{"formula": "a-Sb-S-Ge (36 at.% S and 19 at.% Ge, balance Sb)", "xc": "r2SCAN+rVV10", "remark": "a learned potential made the glass; its conductivities tend to be high", "Cahill-Pohl minimum thermal conductivity at room temperature [W/m·K]": 0.34, "high-temperature minimum thermal conductivity (Cahill model) [W/m·K]": 0.34, "longitudinal sound velocity v_l [km/s]": 2.72, "shear wave speed [km/s]": 1.50}
{"formula": "a-Si-Bi-Hf-O (cation ratio Si:Bi:Hf = 60:25:15)", "xc": "r2SCAN+rVV10", "remark": "a learned potential made the glass", "Cahill-Pohl minimum thermal conductivity at room temperature [W/m·K]": 0.73, "high-temperature minimum thermal conductivity (Cahill model) [W/m·K]": 0.78, "longitudinal sound velocity v_l [km/s]": 3.89, "shear wave speed [km/s]": 2.27}
{"formula": "a-Se-As-In (22 at.% As and 18 at.% In, balance Se)", "xc": "r2SCAN+rVV10", "remark": "a learned potential made the glass; its conductivities tend to be high", "Cahill-Pohl minimum thermal conductivity at room temperature [W/m·K]": 0.30, "high-temperature minimum thermal conductivity (Cahill model) [W/m·K]": 0.30, "longitudinal sound velocity v_l [km/s]": 2.47, "shear wave speed [km/s]": 1.33}
{"formula": "amorphous Si65Al30Y5 oxynitride with 55% N", "xc": "r2SCAN+rVV10", "remark": "a learned potential made the glass", "Cahill-Pohl minimum thermal conductivity at room temperature [W/m·K]": 1.4, "high-temperature minimum thermal conductivity (Cahill model) [W/m·K]": 1.9, "longitudinal sound velocity v_l [km/s]": 8.17, "shear wave speed [km/s]": 4.62}
{"formula": "amorphous Si35N33H21C11 at 2.278 g/cm³", "xc": "r2SCAN+rVV10", "remark": "a learned potential made the glass", "Cahill-Pohl minimum thermal conductivity at room temperature [W/m·K]": 1.5, "high-temperature minimum thermal conductivity (Cahill model) [W/m·K]": 2.0, "longitudinal sound velocity v_l [km/s]": 8.23, "shear wave speed [km/s]": 4.98}
{"formula": "a-Te-Ge-S (40 at.% Ge and 7 at.% S, balance Te)", "xc": "r2SCAN+rVV10", "remark": "a learned potential made the glass; its conductivities tend to be high", "Cahill-Pohl minimum thermal conductivity at room temperature [W/m·K]": 0.29, "high-temperature minimum thermal conductivity (Cahill model) [W/m·K]": 0.30, "longitudinal sound velocity v_l [km/s]": 2.52, "shear wave speed [km/s]": 1.39}
{"formula": "amorphous As19S73Te8", "xc": "r2SCAN+rVV10", "remark": "a learned potential made the glass; its conductivities tend to be high", "Cahill-Pohl minimum thermal conductivity at room temperature [W/m·K]": 0.31, "high-temperature minimum thermal conductivity (Cahill model) [W/m·K]": 0.31, "longitudinal sound velocity v_l [km/s]": 2.48, "shear wave speed [km/s]": 1.32}
{"formula": "a-Te-Ge-Sb (17 at.% Ge and 11 at.% Sb, balance Te)", "xc": "r2SCAN+rVV10", "remark": "a learned potential made the glass; its conductivities tend to be high", "Cahill-Pohl minimum thermal conductivity at room temperature [W/m·K]": 0.23, "high-temperature minimum thermal conductivity (Cahill model) [W/m·K]": 0.23, "longitudinal sound velocity v_l [km/s]": 2.18, "shear wave speed [km/s]": 1.17}
{"formula": "a-(Zr0.36Si0.35Hf0.23Ti0.06)O2", "xc": "r2SCAN+rVV10", "remark": "a learned potential made the glass", "Cahill-Pohl minimum thermal conductivity at room temperature [W/m·K]": 0.97, "high-temperature minimum thermal conductivity (Cahill model) [W/m·K]": 1.1, "longitudinal sound velocity v_l [km/s]": 5.21, "shear wave speed [km/s]": 2.84}
{"formula": "amorphous Sn51Zn35In14 oxide", "xc": "r2SCAN+rVV10", "remark": "a learned potential made the glass", "Cahill-Pohl minimum thermal conductivity at room temperature [W/m·K]": 0.96, "high-temperature minimum thermal conductivity (Cahill model) [W/m·K]": 1.1, "longitudinal sound velocity v_l [km/s]": 5.20, "shear wave speed [km/s]": 2.66}
{"formula": "amorphous Hf41Zr32Al27 oxide", "xc": "r2SCAN+rVV10", "remark": "a learned potential made the glass", "Cahill-Pohl minimum thermal conductivity at room temperature [W/m·K]": 1.1, "high-temperature minimum thermal conductivity (Cahill model) [W/m·K]": 1.2, "longitudinal sound velocity v_l [km/s]": 5.51, "shear wave speed [km/s]": 2.90}
{"formula": "a-In-Ga-Hf-O (cation ratio In:Ga:Hf = 78:13:9)", "xc": "r2SCAN+rVV10", "remark": "a learned potential made the glass", "Cahill-Pohl minimum thermal conductivity at room temperature [W/m·K]": 0.91, "high-temperature minimum thermal conductivity (Cahill model) [W/m·K]": 1.0, "longitudinal sound velocity v_l [km/s]": 5.00, "shear wave speed [km/s]": 2.53}
{"formula": "a-Si24.1Al17.5O26.3N32.1", "xc": "r2SCAN+rVV10", "remark": "a learned potential made the glass", "Cahill-Pohl minimum thermal conductivity at room temperature [W/m·K]": 1.5, "high-temperature minimum thermal conductivity (Cahill model) [W/m·K]": 2.0, "longitudinal sound velocity v_l [km/s]": 8.69, "shear wave speed [km/s]": 4.95}
{"formula": "a-Se-Ge-Si-P (16 at.% Ge, 11 at.% Si and 6 at.% P, balance Se)", "xc": "r2SCAN+rVV10", "remark": "a learned potential made the glass; its conductivities tend to be high", "Cahill-Pohl minimum thermal conductivity at room temperature [W/m·K]": 0.24, "high-temperature minimum thermal conductivity (Cahill model) [W/m·K]": 0.25, "longitudinal sound velocity v_l [km/s]": 2.12, "shear wave speed [km/s]": 1.13}
{"formula": "a-Hf28Si9.8O35.5N26.7", "xc": "r2SCAN+rVV10", "remark": "a learned potential made the glass", "Cahill-Pohl minimum thermal conductivity at room temperature [W/m·K]": 0.98, "high-temperature minimum thermal conductivity (Cahill model) [W/m·K]": 1.1, "longitudinal sound velocity v_l [km/s]": 5.15, "shear wave speed [km/s]": 2.73}
{"formula": "a-Ge-Te-S (37 at.% Te and 23 at.% S, balance Ge)", "xc": "r2SCAN+rVV10", "remark": "a learned potential made the glass; its conductivities tend to be high", "Cahill-Pohl minimum thermal conductivity at room temperature [W/m·K]": 0.32, "high-temperature minimum thermal conductivity (Cahill model) [W/m·K]": 0.32, "longitudinal sound velocity v_l [km/s]": 2.60, "shear wave speed [km/s]": 1.45}
{"formula": "a-HZO (Hf:Zr = 53:47)", "xc": "r2SCAN+rVV10", "remark": "a learned potential made the glass", "Cahill-Pohl minimum thermal conductivity at room temperature [W/m·K]": 0.98, "high-temperature minimum thermal conductivity (Cahill model) [W/m·K]": 1.1, "longitudinal sound velocity v_l [km/s]": 5.27, "shear wave speed [km/s]": 2.67}
{"formula": "a-C:H (10 at.% H, mass density 2.588 g cm⁻³)", "xc": "r2SCAN+rVV10", "remark": "a learned potential made the glass", "Cahill-Pohl minimum thermal conductivity at room temperature [W/m·K]": 1.9, "high-temperature minimum thermal conductivity (Cahill model) [W/m·K]": 4.4, "longitudinal sound velocity v_l [km/s]": 13.3, "shear wave speed [km/s]": 7.77}
{"formula": "a-Si37Ca2.4O29.1N31.5", "xc": "r2SCAN+rVV10", "remark": "a learned potential made the glass", "Cahill-Pohl minimum thermal conductivity at room temperature [W/m·K]": 1.4, "high-temperature minimum thermal conductivity (Cahill model) [W/m·K]": 1.9, "longitudinal sound velocity v_l [km/s]": 8.48, "shear wave speed [km/s]": 4.88}
{"formula": "a-Se-Ge-S (38 at.% Ge and 8 at.% S, balance Se)", "xc": "r2SCAN+rVV10", "remark": "a learned potential made the glass; its conductivities tend to be high", "Cahill-Pohl minimum thermal conductivity at room temperature [W/m·K]": 0.32, "high-temperature minimum thermal conductivity (Cahill model) [W/m·K]": 0.33, "longitudinal sound velocity v_l [km/s]": 2.59, "shear wave speed [km/s]": 1.45}
{"formula": "amorphous Si75Y25 oxynitride with 40% N", "xc": "r2SCAN+rVV10", "remark": "a learned potential made the glass", "Cahill-Pohl minimum thermal conductivity at room temperature [W/m·K]": 1.2, "high-temperature minimum thermal conductivity (Cahill model) [W/m·K]": 1.4, "longitudinal sound velocity v_l [km/s]": 6.71, "shear wave speed [km/s]": 3.69}
{"formula": "amorphous Al93Hf7 oxide", "xc": "r2SCAN+rVV10", "remark": "a learned potential made the glass", "Cahill-Pohl minimum thermal conductivity at room temperature [W/m·K]": 1.4, "high-temperature minimum thermal conductivity (Cahill model) [W/m·K]": 1.8, "longitudinal sound velocity v_l [km/s]": 7.34, "shear wave speed [km/s]": 4.04}
{"formula": "a-Hf-Sr-O (cation ratio Hf:Sr = 53:47)", "xc": "r2SCAN+rVV10", "remark": "a learned potential made the glass", "Cahill-Pohl minimum thermal conductivity at room temperature [W/m·K]": 0.71, "high-temperature minimum thermal conductivity (Cahill model) [W/m·K]": 0.76, "longitudinal sound velocity v_l [km/s]": 4.15, "shear wave speed [km/s]": 2.15}
{"formula": "amorphous B67H24N9 at 1.426 g/cm³", "xc": "r2SCAN+rVV10", "remark": "a learned potential made the glass", "Cahill-Pohl minimum thermal conductivity at room temperature [W/m·K]": 1.5, "high-temperature minimum thermal conductivity (Cahill model) [W/m·K]": 2.1, "longitudinal sound velocity v_l [km/s]": 7.92, "shear wave speed [km/s]": 4.89}
{"formula": "amorphous Ba40Al35Hf25 oxide", "xc": "r2SCAN+rVV10", "remark": "a learned potential made the glass", "Cahill-Pohl minimum thermal conductivity at room temperature [W/m·K]": 0.69, "high-temperature minimum thermal conductivity (Cahill model) [W/m·K]": 0.74, "longitudinal sound velocity v_l [km/s]": 4.20, "shear wave speed [km/s]": 2.21}
{"formula": "a-La-Al-Ti-Nb-O (cation ratio La:Al:Ti:Nb = 59:22:11:8)", "xc": "r2SCAN+rVV10", "remark": "a learned potential made the glass", "Cahill-Pohl minimum thermal conductivity at room temperature [W/m·K]": 0.84, "high-temperature minimum thermal conductivity (Cahill model) [W/m·K]": 0.93, "longitudinal sound velocity v_l [km/s]": 4.97, "shear wave speed [km/s]": 2.53}
{"formula": "a-Si0.577C0.282N0.141:H (22 at.% H, mass density 2.372 g cm⁻³)", "xc": "r2SCAN+rVV10", "remark": "a learned potential made the glass", "Cahill-Pohl minimum thermal conductivity at room temperature [W/m·K]": 1.5, "high-temperature minimum thermal conductivity (Cahill model) [W/m·K]": 2.0, "longitudinal sound velocity v_l [km/s]": 8.40, "shear wave speed [km/s]": 5.13}
{"formula": "amorphous silicon (mass density 2.285 g cm⁻³)", "xc": "r2SCAN+rVV10", "remark": "a learned potential made the glass", "Cahill-Pohl minimum thermal conductivity at room temperature [W/m·K]": 1.0, "high-temperature minimum thermal conductivity (Cahill model) [W/m·K]": 1.3, "longitudinal sound velocity v_l [km/s]": 7.89, "shear wave speed [km/s]": 4.58}
{"formula": "amorphous In57Al30Zr13 oxide", "xc": "r2SCAN+rVV10", "remark": "a learned potential made the glass", "Cahill-Pohl minimum thermal conductivity at room temperature [W/m·K]": 1.0, "high-temperature minimum thermal conductivity (Cahill model) [W/m·K]": 1.2, "longitudinal sound velocity v_l [km/s]": 5.55, "shear wave speed [km/s]": 2.82}
{"formula": "a-Si-Al-Ti-O (cation ratio Si:Al:Ti = 58:33:9)", "xc": "r2SCAN+rVV10", "remark": "a learned potential made the glass", "Cahill-Pohl minimum thermal conductivity at room temperature [W/m·K]": 1.1, "high-temperature minimum thermal conductivity (Cahill model) [W/m·K]": 1.3, "longitudinal sound velocity v_l [km/s]": 6.06, "shear wave speed [km/s]": 3.54}
{"formula": "a-Te-Sb-Ge (9 at.% Sb and 8 at.% Ge, balance Te)", "xc": "r2SCAN+rVV10", "remark": "a learned potential made the glass; its conductivities tend to be high", "Cahill-Pohl minimum thermal conductivity at room temperature [W/m·K]": 0.23, "high-temperature minimum thermal conductivity (Cahill model) [W/m·K]": 0.24, "longitudinal sound velocity v_l [km/s]": 2.20, "shear wave speed [km/s]": 1.20}
{"formula": "a-Sn-In-W-O (cation ratio Sn:In:W = 44:36:20)", "xc": "r2SCAN+rVV10", "remark": "a learned potential made the glass", "Cahill-Pohl minimum thermal conductivity at room temperature [W/m·K]": 0.84, "high-temperature minimum thermal conductivity (Cahill model) [W/m·K]": 0.91, "longitudinal sound velocity v_l [km/s]": 4.50, "shear wave speed [km/s]": 2.37}